compound  symmetry  method  result
monoclinic Si2SO3  C2, monoclinic  DFT (r2SCAN)  highest zone-center phonon frequency of the computed cell 1079 cm-1; SiS2–SiO2 mixing energy (I-42d endmembers as reference) 60.70 meV per atom
trigonal K2PbF6 (potassium hexafluoroplumbate(IV))  P-3m1, trigonal  DFT-PBEsol  highest zone-center phonon frequency of the computed cell 498.4 cm-1
La4Sn3PbO4  I4mm  DFT-PBEsol  highest zone-center phonon frequency of the computed cell 507.8 cm-1; LaSnO–LaPbO mixing energy (P4/nmm endmembers as reference) 2.021 meV per atom
monoclinic CuTaO3  C2/m, monoclinic  MACE-MPA-0 (machine-learned potential)  highest zone-center phonon frequency of the computed cell 885.1 cm-1
orthorhombic K2Ca2IBr5  Amm2, orthorhombic  DFT (r2SCAN)  highest zone-center phonon frequency of the computed cell 213.8 cm-1; KCaBr3–KCaI3 mixing energy (Cmcm endmembers as reference) 8.935 meV per atom
cubic ordered Sn0.125Si0.375Ge0.5  P-43m, cubic  DFT (r2SCAN)  highest zone-center phonon frequency of the computed cell 392.3 cm-1; SiGe–SnGe mixing energy (F-43m endmembers as reference) 41.83 meV per atom
orthorhombic ordered Mg0.5Hg0.5Te  Amm2, orthorhombic  hybrid DFT (HSE06)  highest zone-center phonon frequency of the computed cell 261.9 cm-1
In3Al3GaSbAs6  Cm  SevenNet-l3i5 (machine-learned potential)  highest zone-center phonon frequency of the computed cell 322.9 cm-1; In3Ga4SbAs6–In3Al4SbAs6 mixing energy (Cm endmembers as reference) -5.511 meV per atom
orthorhombic ordered Sr2Sb0.5As0.5  Cmcm, orthorhombic  DFT (LDA)  highest zone-center phonon frequency of the computed cell 169.6 cm-1
triclinic ScBrCl2  P1, triclinic  r²SCAN+D3(BJ)  highest zone-center phonon frequency of the computed cell 346.0 cm-1; ScBr3–ScCl3 mixing energy (R-3 endmembers as reference) 3.097 meV per atom
Ta2V3Al  R-3m  PET-OMat-S (machine-learned potential)  highest zone-center phonon frequency of the computed cell 455.1 cm-1
orthorhombic PdCd2Ga  Fmmm, orthorhombic  PET-OMat-S (machine-learned potential)  highest zone-center phonon frequency of the computed cell 179.8 cm-1